* diamond cubic elemental silicon [Fd-3m], Te$_{\mathrm{Si}}$-As$_{\mathrm{Si}}$, total magnetic moment 1 μB for q = +2 and 0 μB for q = +1: DFT-r2SCAN (remark: it has rearranged away from the named sites; the pair isn't bound at some charges; one vibration describes it poorly; one charge would lose its carrier to a band; such values missed their lab check) 1D effective phonon energy ħΩ, charge +2, +2/+1 CCD 12 meV, Huang–Rhys factor in charge state +1, starting from the geometry of charge state +2 20, 1D effective phonon energy ħΩ, charge +1, +2/+1 CCD 12 meV, full width at half maximum of the emission band at 0 K for electron capture at charge +2 0.06 eV
* (101)-oriented alpha-cristobalite SiO$_2$ with 4.9 Q3 Si-OH surface sites per nm², band of the Ta-O stretch of OH bonded to Ta (one mode per cell) at the reacting site after the step Ta-O-H* + HfCl4 → Ta-O-HfCl3* + HCl (earlier: TaCl5 binds at O-H and loses Cl as HCl, then H2O replaces the grafted group's Cl with OH, releasing HCl (four times)), 1.6 nm² surface cell: rev-vdW-DF2 (remark: such values missed their lab check in r2SCAN+rVV10; the product may have lower forms; less sure, as it couples to atoms that were held) harmonic vibrational frequency 739 cm^-1
* SiO$_2$ on 4H-SiC(0001) and (000-1), C vacancy (charge 0; 1.3 Å into the 4H-SiC from the interface at the Si face (0001) of 4H-SiC; nearest its centre are O at 1.1 Å, Si at 1.8 Å and Si at 1.9 Å) in a stack: PBEsol on HSE06 geometries (remark: atoms' shifts narrowly missed their lab check; one small model of the interface; atoms move off their sites) defect-induced initial-state ΔE$_B$(O 1s) for one atom at a distance of 1.1 Å from the defect center 0.54 eV, defect-induced initial-state ΔE$_B$(Si 2p) for one atom at a distance of 1.8 Å from the defect center 0.26 eV, defect-induced initial-state ΔE$_B$(Si 2p) for one atom at a distance of 1.9 Å from the defect center -0.18 eV, defect-induced ΔE$_B$(Si 2p) (initial state, one atom 2.1 Å from the defect center, lower of 2 distinct values there) 0.28 eV, defect-induced chemical shift of the silicon 2p binding energy (initial state, one atom, higher-valued of 2 environments at 2.1 Å from the defect centre) 0.38 eV, defect-induced initial-state ΔE$_B$(O 1s) for one atom at a distance of 2.6 Å from the defect center 0.05 eV
* amorphous In-Ga-Zn oxide (In:Ga:Zn = 3:1:2), O atom (bonded to 4 In; 2.58 Å from the defect) at interstitial H (charge +1; as a hydroxyl; nearest metals In at 2.5 Å, Ga at 2.5 Å, In at 2.6 Å, In at 2.7 Å and Zn at 2.8 Å): LAK on r2SCAN geometries (remark: such values missed their lab check; a learned potential made the glass) C_Q(¹⁷O) -2.16 MHz
* zinc-blende gallium monoarsenide [F-43m], Vac$_{\mathrm{Ga}}$-Se$_{\mathrm{As}}$, charge -2, atom: As with 3 Ga at 2.42 to 2.43 Å, 2.2 Å from the defect: PBEsol ΔSCF on r2SCAN geometries (remark: such values missed their lab check; one k-point can split like atoms by about 0.3 eV) As 3d BE shift vs. pristine crystal -1.02 eV
* Hf(NH$_2$)$_3$F···NH$_3$ precursor complex on the gas-phase protolysis pathway to Hf(NH$_2$)$_4$ + HF, in the singlet electronic state: r2SCAN-D4//ωB97X-D3(BJ) (remark: not checked against measurements) ΔH_298 with respect to the isolated reactants -62.9 kJ mol⁻¹
* amorphous In-Ga-Zn oxide (In:Ga:Zn = 4:1:1), O atom (bonded to 4 In at 2.10 to 2.22 Å), defect-free, quenched sample 7: LAK on r2SCAN geometries (remark: such values missed their lab check; a learned potential made the glass; the sign means little, as η is near 1) C_Q(¹⁷O) -1.94 MHz
* one H2 molecule on free-standing monolayer 1H-WS2 with a vacancy of one W and three of its S neighbours (cut from the upper face): r2SCAN+rVV10 (remark: r2SCAN+rVV10 missed its lab check on the few such cases measured; the defect has reconstructed, with an atom moved to another site; one such state, which may not be the lowest) energy relative to the free gas, dissociated and chemisorbed -0.38 eV
* gas-phase dissociation GaMe3(py)⁻ → GaMe2(py)⁻ + CH3, py: pyridine: ωB97M-V//ωB97X-D3(BJ) (remark: not checked against measurements; a ground state's spin is unsure; spin-contaminated) ΔE$_{diss}$(0 K) 3.26 eV
* gas-phase Ni(dmap)2 + CH$_3$ ⟶ Ni(CH$_3$N(CH$_2$)CH$_2$CH(CH$_3$)O)(dmap) + CH$_4$, dmap: 1-dimethylamino-2-propoxide: transition-state theory with Eckart tunneling on ωB97M-V//ωB97X-D3(BJ) (remark: not checked against measurements; spin-contaminated) log₁₀[k$_∞$(100 °C)/(cm³ molec⁻¹ s⁻¹)] -18.9, log₁₀[k$_∞$(200 °C)/(cm³ molec⁻¹ s⁻¹)] -17.9, log₁₀[k$_∞$(300 °C)/(cm³ molec⁻¹ s⁻¹)] -17.1, log₁₀[k$_∞$(400 °C)/(cm³ molec⁻¹ s⁻¹)] -16.5
* amorphous ternary oxide containing gallium and zinc in a mole ratio of 1 to 5, O atom (neighbours Ga at 1.87 Å (which has 4 O), Zn at 1.99 Å (4 O), Zn at 2.01 Å (3 O), Zn at 2.05 Å (5 O); 3.15 Å from the defect) at an O vacancy holding one H (charge +1; as H on metal; the missing O was bonded to 2 Ga and 1 Zn; nearest metals Ga at 1.7 Å, Zn at 2.0 Å, Ga at 2.9 Å, Zn at 3.1 Å and Ga at 3.4 Å): DFT-r2SCAN (remark: such values missed their lab check; a learned potential made the glass) C_Q(¹⁷O) 1.68 MHz, quadrupole asymmetry parameter η 0.11
* dimerized Ge(100)-(2×1) with one terminal Ge-F bond per dimer atom, etch step (*Ge)2(*GeF)GeF + H(g) → (*Ge)2GeHF + *GeF• (H• breaking the Ge-Ge dimer bond), cell area 1.28 nm²: HSE06-D3(BJ)//r2SCAN+rVV10 (remark: not checked against measurements) relative energy of the product (separated reactants = 0) -1.81 eV
* tetragonal rutile tin(IV) oxide, point defect Co$_{\mathrm{Sn}}$, net magnetization 1 μB (q = 0), 2 μB (q = -1), metastable geometry for q = -1: DD-r2SCAN (remark: a lower electronic state was found; such values missed their lab check) vertical emission energy for radiative electron capture at charge state 0 1.20 eV, E$_{abs}$ for electron photoemission to the conduction band from q = -1 (vertical) 3.04 eV, vertical transition energy for radiative hole capture, initial charge state -1 0.95 eV, optical ionization energy (vertical) for hole detrapping from charge 0 2.78 eV
* aqueous [SbOF$_4$(OH)]²⁻ + 2 H⁺ + 2 e⁻ → [SbF$_4$(OH)]²⁻ + H$_2$O: r2SCAN-D4/SMD//B3LYP-D4 with 12 explicit outer waters (remark: the method's mean absolute error on like measurements is 0.30 V) standard reduction potential on the SHE scale 0.52 V
* surface reaction SiH$_2$Cl$_2$* → SiH$_2$Cl* + Cl* on the (111) face of NiSi with mixed Ni–Si termination and 1.9 preadsorbed OCH(CH3)CH2N(CH3)2 per nm², 1.54 nm² cell, dmap: 1-dimethylamino-2-propoxide: harmonic transition-state theory on RPBE//rev-vdW-DF2 (remark: an adsorbed state may be short-lived; only a state on top of the layer, and a chemisorbed one may have been missed; the layer has a lower arrangement that the search missed; the barrier may be too high, as the path starts above the reactants' lowest state; only an estimate, as no saddle converged; the reactant is unbound in this method, so this means little) base-10 logarithm of the forward reaction rate constant in s⁻¹ at 200 °C -3.1, base-10 logarithm of the forward reaction rate constant in s⁻¹ at 300 °C -0.5, base-10 logarithm of the forward reaction rate constant in s⁻¹ at 400 °C 1.3
* O vacancy near the interface between amorphous Al$_2$O$_3$ and monolayer WSe$_2$, Al$_2$O$_3$ on top, 3.8 Å deep in the a-Al$_2$O$_3$ layer measured from interface 2, bonded to 3 Al: HSE06+D3(BJ) (remark: one site in one model) M$_{tot}$ (spin) for charge state 0 0.00 Bohr magnetons, d$_{min}$(Al–Al) across the vacancy, q = 0 2.98 Å
* amorphous indium gallium zinc oxide with an atomic ratio of In:Ga:Zn = 1:1:2, Zn atom (bonded to 4 O; 3.29 Å from the defect) at interstitial H (charge -1; as a hydroxyl; nearest metals Zn at 2.4 Å, Zn at 2.5 Å, Zn at 2.6 Å, Zn at 2.7 Å and In at 2.8 Å): HSE06 on r2SCAN geometries (remark: such values missed their lab check; a learned potential made the glass; it may ionize in a larger cell; metals trap two of the electrons, and in HSE06 such forms are almost never as stable as charge +1) ⁶⁷Zn NQCC (C_Q) -21.4 MHz
* TaN (tantalum(III) nitride) [P-6m2], point defect Ge$_{\mathrm{N}}$: PBEsol on r2SCAN geometries (remark: not checked against measurements; may not be converged with the cell's size) heat of solution of germanium (references: bulk Ge, N$_2$) 6.91 eV
* beta-gallium sesquioxide [C2/m], Vac$_{\mathrm{Ga}}$-In$_{\mathrm{Ga}}$, charge -3, on the Ga site with 4 O at 1.84 to 1.87 Å, the Ga site with 4 O at 1.84 to 1.87 Å, the Ga site with 4 O at 1.84 to 1.87 Å and the Ga site with 6 O at 1.94 to 2.08 Å, atom: In with 6 O at 2.08 to 2.24 Å, part of the defect: PBEsol ΔSCF on r2SCAN geometries (remark: such values missed their lab check, which had only other elements) In 3d XPS chemical shift vs. In on the Ga site (q = 0) -0.65 eV
* hexagonal boron nitride, O$_{\mathrm{N}}$-B$_{\mathrm{N}}$, at the measured lattice, charge 0, spin 1/2, about C1 symmetry, nucleus: B with 2 N at 1.45 Å and 1 B at 1.58 Å, 1.58 Å from the atom with the most spin: DFT-HSE06 (remark: in a test radical the isotropic part was over 25% off the all-electron value) isotropic hyperfine parameter a for ¹¹B -15.1 MHz, axial part b of the boron-11 hyperfine tensor (where A∥ = a + 2b) 4.07 MHz
* reaction Rh(C2H4)2(Cp)* → Rh(cyclo[CCHCHCHCH])(C2H4)2* + H* on Rh(211) precovered with 7.9 NH per nm², supercell area of 1.78 nm²: rev-vdW-DF2 (remark: this method missed its lab check on clean surfaces' barriers) intrinsic activation energy of the surface step, from the adsorbed reactant 0.92 eV, energy of the activated complex relative to the reactant in the gas phase 0.06 eV
* gas-phase protolysis Ni(dmap)2 + CH3OH → Ni(CH3O)(dmap) + Hdmap, Hdmap: 1-dimethylamino-2-propanol, dmap: 1-dimethylamino-2-propoxide: transition-state theory with Eckart tunneling on PW6B95-D3(BJ)//ωB97X-D3(BJ) (ωB97X-V for some structures) (remark: the same calculation in ωB97M-V missed its lab check on rates; in ωB97M-V at 300 °C it's limited by the products' separation, so only an upper bound; needs a change of spin, so may be far slower; another path, which needs no crossing of spins, may set the rate; overstated, as the saddle lies below the reactants) log10 of the high-pressure-limit rate constant (cm³ molecule⁻¹ s⁻¹) for the triplet pathway at 100 °C -17.4, log10 of the high-pressure-limit rate constant (cm³ molecule⁻¹ s⁻¹) for the triplet pathway at 200 °C -14.9, log10 of the high-pressure-limit rate constant (cm³ molecule⁻¹ s⁻¹) for the triplet pathway at 300 °C -13.3, log10 of the high-pressure-limit rate constant (cm³ molecule⁻¹ s⁻¹) for the triplet pathway at 400 °C -12.3
* titanium aluminum carbide (Ti$_2$AlC) [P6$_3$/mmc], iron diffusing by the vacancy mechanism, on the Al sublattice, in a pair with one Al vacancy: PBEsol on r2SCAN geometries (remark: the same calculation in r2SCAN missed its lab check; diffusion in real samples may be far faster) Q with thermal equilibrium vacancies (relative to bulk Al) 3.75 eV
* Ni3Si [Pm-3m], Ag on Ni's site: DFT-r2SCAN partial charge on silver from Bader analysis -0.27 e, local magnetic moment on Ag 0 Bohr magnetons, relaxation volume ΔV$_{rel}$ 7.5 Å³, shortest Ag-Ni interatomic distance 2.52 Å, shortest Ag-Si interatomic distance 2.58 Å
* aqueous cleavage of the Si-B bond of SiF3-BH3⁻ (a cluster model of boron-doped silicon) by F⁻, associative pathway, 3 additional explicit waters, etchant concentration 1 mol/L: ωB97M-V/SMD//B3LYP-D4 (remark: this method missed its lab check; continuum solvation is poor at so high a charge) ΔG(separated reactants → reactant complex) at 25 °C 41.8 kJ mol⁻¹, ΔG$_{TS1}$ referenced to the separate reactants (Si–O bond making and H transfer, T = 25 °C) 97.1 kJ mol⁻¹, relative free energy ΔG of the adduct IM1 at 25 °C (separated reactants taken as zero) 88.6 kJ mol⁻¹, Gibbs free energy of the second transition state (H transfer) relative to the separated reactants at 25 °C 138.8 kJ mol⁻¹, ΔG(IM2) relative to isolated reactants (adduct, T = 25 °C) 21.1 kJ mol⁻¹, Gibbs energy of the third transition state relative to the separated reactants (Si-F forms and Si-B breaks, 25 °C) 66.6 kJ/mol
* α-aluminum(III) oxide [R-3c], F$_{\mathrm{O}}$-Ca$_{\mathrm{Al}}$, charge -1, spin 1/2, about C1 symmetry, nucleus: O with 4 Al at 1.86 to 1.98 Å, 1.91 Å from the atom with the most spin: r2SCAN on HSE06 geometries (remark: this charge is never the stable one; in a test radical the isotropic part was over 25% off the all-electron value) isotropic ¹⁷O hyperfine constant A$_{iso}$ -56.1 MHz, ¹⁷O anisotropic hfi parameter (A∥ − a)/2 -3.38 MHz
* amorphous ternary oxide containing gallium and zinc in a mole ratio of 1 to 1, Ga atom (bonded to 4 O; 3.24 Å from the defect) at an O vacancy holding two H (charge 0; as two H on metals; the missing O was bonded to 2 Ga and 1 Zn; nearest metals Ga at 1.8 Å, Ga at 2.1 Å, Zn at 2.1 Å, Ga at 3.5 Å and Zn at 3.7 Å): DFT-r2SCAN (remark: not checked against measurements; a learned potential made the glass; with the core hole its sign may differ) initial-state ΔBE(Ga 1s) vs. the Ga mean in the defect-free film 0.16 eV, initial-state Ga 1s core-level shift (CLS) from the same atom's binding energy in the pristine structure 0.04 eV
* amorphous indium gallium zinc oxide with an atomic ratio of In:Ga:Zn = 2:3:1, Ga atom (bonded to 5 O; 2.34 Å from the defect) at interstitial H (charge -1; as a hydroxyl; nearest metals Ga at 2.3 Å, Ga at 2.3 Å, Ga at 2.7 Å, In at 2.8 Å and In at 2.9 Å): DFT-r2SCAN (remark: such values missed their lab check; a learned potential made the glass; metals trap two of the electrons, and in HSE06 such forms are almost never as stable as charge +1) gallium-71 quadrupolar coupling C_Q -16.9 MHz, quadrupole asymmetry parameter η 0.43
* one N2 molecule on free-standing graphene with a divacancy: r2SCAN+rVV10 (remark: r2SCAN+rVV10 missed its lab check on the few such cases measured; bonds of the sheet break open; the gas bonds to the opening on its way, and may stay there; the molecule splits and forms again on the way; the molecule can also react with the sheet) permeation TS energy (gas-phase reference) 2.73 eV, through-plane migration barrier (physisorbed state → TS) 2.87 eV
* hydroxylated HfO$_2$(-111) of the monoclinic phase, with 2.3 terminal and 2.3 bridging OH groups per nm², reaction O-BCl2* + H2O → O-BCl(OH)* + HCl (co-reactant's ligand exchange; following O-H* + BCl3 → O-BCl2* + HCl; the grafted B is bonded to two O of the surface), cell area 1.31 nm²: RPBE//r2SCAN+rVV10 (remark: not checked against measurements; the reference surface relaxed to a lower form) binding energy of the reactant to the surface (negative if bound) -0.65 eV, final-state energy with the by-product desorbed, referenced to the isolated reactants (best site found) -0.25 eV
* F-decorated V_O near the interface between the (100) face of orthorhombic Hf$_{0.5}$Zr$_{0.5}$O$_2$ and amorphous Al$_2$O$_3$, 0.0 Å deep in a-Al$_2$O$_3$, measured from interface 1: DFT-r2SCAN (remark: one site in one model; one charge is only metastable; the glass itself may hold the carrier; the same calculation in HSE06 missed its lab check) CTL (+1/0) relative to the o-Hf$_{0.5}$Zr$_{0.5}$O$_2$ VBM 4.46 eV, CTL (+1/-1) relative to the o-Hf$_{0.5}$Zr$_{0.5}$O$_2$ VBM 4.47 eV, CTL (0/-1) relative to the o-Hf$_{0.5}$Zr$_{0.5}$O$_2$ VBM 4.49 eV
* PtAl2 [Fm-3m], S trapped at a vacancy of Al: DFT-r2SCAN (remark: not checked against measurements; the lowest interstitial has a host atom off its site, which may take a high barrier to reach; in the undisturbed crystal it would dissolve less, bind to vacancies much more strongly and perhaps move faster) log10 of the vacancy-to-host-atom ratio at which half of the sulfur is trapped at 100 °C -9.1, log10 of the vacancy-to-host-atom ratio at which half of the sulfur is trapped at 400 °C -4.9, log10 of the vacancy-to-host-atom ratio at which half of the sulfur is trapped at 800 °C -2.9